Calculations on PdTeSe4 (C2/m) with r2SCAN+rVV10 yield a Fermi-level density of states g(E_F) in the presence of SOC of 0.10 per eV per atom.
Calculations on VWO4 (Cmmm) with r2SCAN yield a Fermi-level density of states g(E_F) in the presence of SOC of 0.26 per eV per atom and an E_coh (SOC) of 6.33 eV/atom.
Calculations on Cu5Sn2S7 (C2) with r2SCAN yield a Fermi-level density of states g(E_F) in the presence of SOC of 0.37 per eV per atom.
Calculations on stannite-type copper cadmium tin selenide with r2SCAN yield a Fermi-level density of states g(E_F) in the presence of SOC of 0.00 per eV per atom.
With r2SCAN+rVV10, we obtain for Ta2RhS6 (C2/m) a Fermi-level density of states g(E_F) in the presence of SOC of 0.22 per eV per atom and an E_coh (SOC) of 5.38 eV/atom.
Calculations on CoIrTe4 (P2/m) with r2SCAN+rVV10 yield a Fermi-level density of states g(E_F) in the presence of SOC of 0.51 per eV per atom.
With r2SCAN+rVV10, we obtain for CrSbTe4 (C2/m) a Fermi-level density of states g(E_F) in the presence of SOC of 0.43 per eV per atom.
Calculations on bismuth (I4/mmm) with r2SCAN+rVV10 yield a Fermi-level density of states g(E_F) in the presence of SOC of 0.67 per eV per atom.
Calculations on BiPtTe (P3m1) with r2SCAN+rVV10 yield a Fermi-level density of states g(E_F) in the presence of SOC of 0.42 per eV per atom.
With r2SCAN, we obtain for Bi3PdO7 (C2221) a Fermi-level density of states g(E_F) in the presence of SOC of 0.41 per eV per atom.
Calculations on NiSe2I (C2/m) with r2SCAN+rVV10 yield a Fermi-level density of states g(E_F) in the presence of SOC of 0.47 per eV per atom.
Calculations on AgIn2AsTe2 (I-4m2) with r2SCAN+rVV10 yield a Fermi-level density of states g(E_F) in the presence of SOC of 0.006 per eV per atom.
With r2SCAN+rVV10, we obtain for AsTeSe4 (C2/m) a Fermi-level density of states g(E_F) in the presence of SOC of 0.45 per eV per atom.
With r2SCAN, we obtain for FeCr2Te4 (C2/m) a Fermi-level density of states g(E_F) in the presence of SOC of 0.34 per eV per atom.
With r2SCAN+rVV10, we obtain for RhSbTe4 (P2/m) a Fermi-level density of states g(E_F) in the presence of SOC of 0.41 per eV per atom.
With r2SCAN+rVV10, we obtain for Sr2CoIrSi2 (P-4m2) a Fermi-level density of states g(E_F) in the presence of SOC of 0.47 per eV per atom.